Calculated properties

Within HSE06, Sr3Lu(BO3)3 [No. 36] is found to have a formation energy per atom of -3.0 eV atom⁻¹.

Within r²SCAN+rVV10, CsZr4N5 [R3m] is found to have a formation energy per atom of -1.7 eV atom⁻¹.

Within r²SCAN+rVV10, Ti3NbVO11 [No. 11] is found to have a formation energy per atom of -3.0 eV atom⁻¹.

ZrNS [No. 166] was studied in r²SCAN, where its formation energy per atom equals -1.3 eV atom⁻¹.

Within r²SCAN+rVV10, Li2BeGeTe4 [I-4] is found to have a formation energy per atom of -0.6 eV atom⁻¹.

Within r²SCAN, TaMnGa4Al2 [No. 115] is found to have a formation energy per atom of -0.2 eV atom⁻¹.

Within PBEsol, Ga4Si3P3N13 [No. 218] is found to have a formation energy per atom of -0.7 eV atom⁻¹.

SbTe2 [No. 156] was studied in r²SCAN+D4, where its formation energy per atom equals -0.1 eV atom⁻¹.

Within r²SCAN+rVV10, Y8Bi7Te9 [No. 25] is found to have a formation energy per atom of -1.2 eV atom⁻¹.

Within r²SCAN, BaAl2O4 [No. 162] is found to have a formation energy per atom of -3.3 eV atom⁻¹. Measurements on BaAl2O4 (P63) find a formation enthalpy of -2327.6 kJ/mol (298 K).

Th6Zn3Ga2Al2Si7 [P3m1] was studied in r²SCAN, where its formation energy per atom equals -0.6 eV atom⁻¹.

Within r²SCAN, Ta4NbC5 [P-3m1] is found to have a formation energy per atom of -0.7 eV atom⁻¹.

In3AsP2 [Cc] was studied in r²SCAN+rVV10, where its formation energy per atom equals -0.4 eV atom⁻¹.

Mn2RuAg [P4/nmm] was studied in r²SCAN, where its formation energy per atom equals -0.1 eV atom⁻¹.

Within r²SCAN, ThCoGeN [No. 129] is found to have a formation energy per atom of -1.0 eV atom⁻¹.

W9Si [P4/nmm] (no spin) was studied in r²SCAN, where its formation energy per atom equals 0.0 eV atom⁻¹.

Within r²SCAN+rVV10, BaRhIn [No. 14] is found to have a formation energy per atom of -0.5 eV atom⁻¹.

TeO3 [No. 137] was studied in r²SCAN, where its formation energy per atom equals -0.9 eV atom⁻¹. In experiments on TeO3 (R-3c), the formation enthalpy is -348 kJ/mol, or -0.902 eV/atom (298 K).

Al2ZrSn4O13 [P2/m] was studied in HSE06, where its formation energy per atom equals -2.3 eV atom⁻¹.

Within PBEsol, rock-salt ThGe is found to have a formation energy per atom of -0.8 eV atom⁻¹.

Within revTPSS, La3CoSi5 [R32] is found to have a formation energy per atom of -0.8 eV atom⁻¹.

Within r²SCAN, Tl3Mg2Nb3O14 [No. 166] is found to have a formation energy per atom of -2.1 eV atom⁻¹.

ordered Ba0.625Sr0.375CaSi [No. 99] was studied in r²SCAN+rVV10, where its formation energy per atom equals -0.5 eV atom⁻¹.

Within r²SCAN, Gd4Y12O23 [No. 1] is found to have a formation energy per atom of -3.8 eV atom⁻¹.